{"formula": "rubidium manganese scandium sulfide Rb3MnSc2S6", "sg": "C2/m", "xc": "r2SCAN shifted to the HSE06 gap", "refractive index at long wavelengths": 2.37, "electronic permittivity": 5.61, "refractive index at 589 nm": 2.70, "birefringence at long wavelengths": 0.322, "birefringence at 589 nm": 0.757, "onset of direct absorption at 1 per μm [eV]": 1.46}
{"formula": "Bi3(O2)(PO4)3", "sg": "C2", "xc": "r2SCAN shifted to the HSE06 gap", "refractive index at long wavelengths": 1.82, "electronic permittivity": 3.32, "refractive index at 589 nm": 1.85, "birefringence at long wavelengths": 0.078, "birefringence at 589 nm": 0.082, "Abbe number": 43}
{"formula": "Rb2VF4", "sg": "I4/mmm", "xc": "r2SCAN+U shifted to the HSE06 gap", "refractive index at long wavelengths": 1.50, "electronic permittivity": 2.24, "refractive index at 589 nm": 1.51, "birefringence at long wavelengths": 0.004, "birefringence at 589 nm": 0.003, "Abbe number": 73}
{"formula": "Sr4CrTaO8", "sg": "Cmmm", "xc": "r2SCAN+U shifted to the HSE06 gap", "refractive index at long wavelengths": 1.98, "electronic permittivity": 3.92, "refractive index at 589 nm": 2.02, "birefringence at long wavelengths": 0.003, "birefringence at 589 nm": 0.001, "Abbe number": 33}
{"formula": "cesium niobium telluride Cs2NbTe3", "sg": "Cmcm", "xc": "r2SCAN+rVV10 shifted to the HSE06 gap", "refractive index at long wavelengths": 2.47, "electronic permittivity": 6.12, "refractive index at 589 nm": 2.69, "birefringence at long wavelengths": 0.399, "birefringence at 589 nm": 0.363, "onset of direct absorption at 1 per μm [eV]": 1.67}
{"formula": "cesium silver aluminum chloride Cs2AgAlCl6", "sg": "P-3m1", "xc": "r2SCAN+rVV10 shifted to the HSE06 gap", "refractive index at long wavelengths": 1.73, "electronic permittivity": 3.01, "refractive index at 589 nm": 1.76, "birefringence at long wavelengths": 0.029, "birefringence at 589 nm": 0.032, "Abbe number": 47}
{"formula": "rubidium protactinium uranium oxide Rb3PaU2O9", "sg": "P-3m1", "xc": "r2SCAN shifted to the HSE06 gap", "refractive index at long wavelengths": 1.96, "electronic permittivity": 3.84, "refractive index at 589 nm": 2.00, "birefringence at long wavelengths": 0.000, "birefringence at 589 nm": 0.000, "Abbe number": 37}
{"formula": "Ba2Nb2O7", "sg": "Cmc21", "xc": "r2SCAN shifted to the HSE06 gap", "refractive index at long wavelengths": 2.08, "electronic permittivity": 4.32, "refractive index at 589 nm": 2.13, "birefringence at long wavelengths": 0.053, "birefringence at 589 nm": 0.057, "Abbe number": 29}
{"formula": "C7H14MnO12", "sg": "P-1", "xc": "r2SCAN+U+rVV10 shifted to the HSE06 gap", "refractive index at long wavelengths": 1.66, "electronic permittivity": 2.76, "refractive index at 589 nm": 1.70, "birefringence at long wavelengths": 0.363, "birefringence at 589 nm": 0.421, "Abbe number": 19}
{"formula": "barium neodymium iron oxide BaNdFe2O5", "sg": "Pmma", "xc": "r2SCAN+U shifted to the HSE06 gap", "refractive index at long wavelengths": 2.18, "electronic permittivity": 4.73, "refractive index at 589 nm": 2.28, "birefringence at long wavelengths": 0.030, "birefringence at 589 nm": 0.051, "onset of direct absorption at 1 per μm [eV]": 2.40}
{"formula": "monoclinic BaBiO3", "sg": "C2/m", "xc": "r2SCAN shifted to the HSE06 gap", "refractive index at long wavelengths": 2.72, "electronic permittivity": 7.37, "refractive index at 589 nm": 1.89, "birefringence at long wavelengths": 0.096, "birefringence at 589 nm": 0.184, "onset of direct absorption at 1 per μm [eV]": 1.77, "measured": "electronic permittivity = 5.7"}
{"formula": "barium strontium silver chloride BaSr2AgCl8", "sg": "P-1", "xc": "r2SCAN+rVV10 shifted to the HSE06 gap", "refractive index at long wavelengths": 1.86, "electronic permittivity": 3.46, "refractive index at 589 nm": 2.09, "birefringence at long wavelengths": 0.234, "birefringence at 589 nm": 0.577, "onset of direct absorption at 1 per μm [eV]": 1.62}
{"formula": "SrMgSe2", "sg": "R-3m", "xc": "r2SCAN+rVV10 shifted to the HSE06 gap", "refractive index at long wavelengths": 2.34, "electronic permittivity": 5.46, "refractive index at 589 nm": 2.46, "birefringence at long wavelengths": 0.014, "birefringence at 589 nm": 0.022, "Abbe number": 14}
{"formula": "rubidium mercury palladium fluoride RbHgPd2F8", "sg": "P-1", "xc": "r2SCAN shifted to the HSE06 gap", "refractive index at long wavelengths": 2.44, "electronic permittivity": 5.96, "refractive index at 589 nm": 1.63, "birefringence at long wavelengths": 1.691, "birefringence at 589 nm": 0.670, "onset of direct absorption at 1 per μm [eV]": 0.66}
{"formula": "K2NaOI", "sg": "P4/mmm", "xc": "r2SCAN+rVV10 shifted to the HSE06 gap", "refractive index at long wavelengths": 1.76, "electronic permittivity": 3.09, "refractive index at 589 nm": 1.82, "birefringence at long wavelengths": 0.016, "birefringence at 589 nm": 0.020, "onset of direct absorption at 1 per μm [eV]": 2.63}
{"formula": "CaCuO(AsO4)", "sg": "P2_12_12_1", "xc": "r2SCAN shifted to the HSE06 gap", "refractive index at long wavelengths": 2.14, "electronic permittivity": 4.58, "refractive index at 589 nm": 2.37, "birefringence at long wavelengths": 0.335, "birefringence at 589 nm": 0.431, "onset of direct absorption at 1 per μm [eV]": 2.57}
{"formula": "GaOF", "sg": "P2_1/c", "xc": "r2SCAN shifted to the HSE06 gap", "refractive index at long wavelengths": 1.64, "electronic permittivity": 2.69, "refractive index at 589 nm": 1.66, "birefringence at long wavelengths": 0.041, "birefringence at 589 nm": 0.042, "Abbe number": 54}
{"formula": "KICl4", "sg": "I4/mcm", "xc": "r2SCAN+rVV10 shifted to the HSE06 gap", "refractive index at long wavelengths": 2.02, "electronic permittivity": 4.08, "refractive index at 589 nm": 2.14, "birefringence at long wavelengths": 0.286, "birefringence at 589 nm": 0.346, "Abbe number": 11}
{"formula": "sodium uranium vanadium sulfide Na3UV2S6", "sg": "C2/m", "xc": "r2SCAN shifted to the HSE06 gap", "refractive index at long wavelengths": 2.75, "electronic permittivity": 7.58, "refractive index at 589 nm": 2.93, "birefringence at long wavelengths": 0.630, "birefringence at 589 nm": 0.885, "onset of direct absorption at 1 per μm [eV]": 1.54}
{"formula": "LiCoP3O9", "sg": "P212121", "xc": "r2SCAN+U shifted to the HSE06 gap", "refractive index at long wavelengths": 1.64, "electronic permittivity": 2.68, "refractive index at 589 nm": 1.65, "birefringence at long wavelengths": 0.004, "birefringence at 589 nm": 0.004, "Abbe number": 76}
{"formula": "zinc iridium sulfide ZnIr2S4", "sg": "Fd-3m", "xc": "r2SCAN shifted to the HSE06 gap", "refractive index at long wavelengths": 3.07, "electronic permittivity": 9.39, "refractive index at 589 nm": 3.54, "onset of direct absorption at 1 per μm [eV]": 2.18, "calculated onset above band gap [eV]": 0.05, "onset of direct absorption at 10 per μm [eV]": 2.54}
{"formula": "C24H28Ni2", "sg": "P-1", "xc": "r2SCAN+rVV10 shifted to the HSE06 gap", "refractive index at long wavelengths": 1.94, "electronic permittivity": 3.76, "refractive index at 589 nm": 2.15, "birefringence at long wavelengths": 0.469, "birefringence at 589 nm": 0.864, "onset of direct absorption at 1 per μm [eV]": 2.33}
{"formula": "sodium calcium iodide Na6CaI8", "sg": "Fm-3m", "xc": "r2SCAN+rVV10 shifted to the HSE06 gap", "refractive index at long wavelengths": 1.86, "electronic permittivity": 3.47, "refractive index at 589 nm": 1.91, "Abbe number": 25, "onset of direct absorption at 1 per μm [eV]": 4.89, "calculated onset above band gap [eV]": 0.02}
{"formula": "Ba3Sc2Sb4", "sg": "C2/m", "xc": "r2SCAN+rVV10 shifted to the HSE06 gap", "refractive index at long wavelengths": 3.32, "electronic permittivity": 11.0, "refractive index at 589 nm": 3.39, "birefringence at long wavelengths": 0.502, "birefringence at 589 nm": 0.948, "onset of direct absorption at 1 per μm [eV]": 0.66}